Formula	Symmetry	Case	Functional	Remark	Result
gaseous Hf(OSiH3)(MeCp)(CH3)2	-	-	ωB97X-D3(BJ)	-	dipole moment 1.92 D
bare (0001) face of ruthenium	-	reaction [C2H3O2]* + HfCl4 → Cl* + [C2H3O2]HfCl3* at a full inhibitor layer of acetic acid (bound by AcOH → C2H3O2* + ½ H2; 7.6 per nm²), less one molecule per cell,, A = 1.57 nm², P = 10 Pa	transition-state theory on r2SCAN+rVV10	not checked against measurements; a higher saddle may lie on the way; the product can fall back, so it assumes a further step that takes 1 s; with estimated vibrations	log10 of the net rate per site in s⁻¹, ignoring competing reactions (150 °C) 4.1; log10 of the net rate per site in s⁻¹, ignoring competing reactions (250 °C) 3.6; log10 of the net rate per site in s⁻¹, ignoring competing reactions (350 °C) 1.1
gaseous CH3CHCH	-	-	ωB97M-V//ωB97X-D3(BJ)	not checked against measurements	adiabatic ionization energy (the cation is rearranged) 7.16 eV
freestanding (111)-oriented ZrO2 thin film 10 cation layers thick, cut from the ferroelectric orthorhombic Pca2_1 phase	-	Ps along c, 1 × (F⁻ adsorbed on the + face, F replacing O on the − face) per cell of area 46 Å²	r2SCAN+rVV10	not checked against measurements	mean bond length of F bound to 2 cations (at the polarization's positive face) 2.28 Å; mean Bader charge of F bound to 2 cations (at the polarization's positive face) -0.77 e; mean bond length of O bound to 2 cations (at the polarization's positive face) 2.01 Å; mean Bader charge of O bound to 2 cations (at the polarization's positive face) -1.25 e; mean bond length of O bound to 3 cations (at the polarization's positive face) 2.18 Å; mean Bader charge of O bound to 3 cations (at the polarization's positive face) -1.33 e
oxidative addition reaction CuI + SiH2Cl2 → Cu(SiH2Cl)ClI in the gas phase	-	-	r2SCAN-D4//ωB97X-D3(BJ)	the same calculation in ωB97M-V missed its lab check on activation energies	activation enthalpy at 298 K (from separated reactants, triplet path) 129.7 kJ/mol
a-Al2O3 slab with 7.2 surface OH per nm²	-	reaction O-H* + MoCl5 → O-MoCl4* + HCl at a full inhibitor layer of methanethiol (bound by MeSH + OH* → CH3S* + H2O; 4.5 per nm²), surface cell area 1.11 nm²	r2SCAN+rVV10	one patch of a glass that a learned potential made; the slab has a lower form	reacting H-Cl distance at the transition state 1.45 Å; reacting Mo-O distance at the transition state 1.91 Å; reacting O-H distance at the transition state 1.33 Å; reacting Mo-Cl distance at the transition state 2.86 Å
monolayer MoS2, with one top S in 16 missing	-	etch step Cl2(g) → Cl (held as an anion, near the surface but with no covalent bond to it) + Cl (on 3 Mo) (Cl2 breaking its Cl-Cl bond), cell area 1.40 nm²	r2SCAN+rVV10	-	change in the cell's outward dipole (with the products adsorbed, from the surface before the step) -0.73 e Å
the gas-phase ligand exchange Ir(acac)(CO)2 + SiH2I2 → IrI(CO)2 + SiH2IOC(CH3)(CHC(CH3)(O))	-	acac: acetylacetonate	PW6B95-D3(BJ)//ωB97X-D3(BJ)	not checked against measurements	reaction enthalpy at 298 K 59.5 kJ/mol
H-atom loss on electron ionization of gaseous LaH2(OH) (products: LaH(OH)⁺ + H + 2 e⁻)	-	-	r2SCAN-D4//ωB97X-D3(BJ)	not checked against measurements	thermochemical threshold energy at 0 K 8.04 eV
single indium solute atom on a substitutional site 1.9 Å below the (100) surface of palladium	-	-	RPBE on rescaled rev-vdW-DF2 geometries	the same calculation in rev-vdW-DF2 missed its lab check on pure metals	substitution energy (In taken from gaseous InH3 minus 3/2 H2, Pd returned to solid Pd) -3.67 eV; segregation energy (from the like site 3.9 Å deep, negative if this site is favored) -0.10 eV
hydroxylated monoclinic HfO2(-111) surface (2.3 terminal OH/nm², 2.3 bridging OH/nm²)	-	C atom (in C2F3O2; bonded to 2 O and C) of reacted CF3COOH (split into C2F3O2 (on Hf) and H (on O)), adsorbed at a surface density of 0.76 × 10¹⁴ per cm²	PBEsol ΔSCF on r2SCAN+rVV10 geometries	not checked against measurements; other products may be lower; less sure, as electrons probably drifted into a level that the hole pulls down	core-level C 1s binding-energy shift (relative to C bonded to 2 O and C in gaseous CF3COOH) -2.19 eV
wurtzite AlN	P63mc	Co on Al's site, in its lowest form at each charge	DFT-HSE06	not checked against measurements	relaxation volume (charge +1, Fermi level at the valence band top) 1.2 Å³; relaxation volume (charge +1, Fermi level at the conduction band bottom) 8.2 Å³; slope of the formation energy with tensile biaxial strain in the (001) plane (charge +1, Fermi level at the valence band top) 77 meV/%; slope of the formation energy with tensile strain under uniaxial stress along [100] (charge +1, Fermi level at the valence band top) 27 meV/%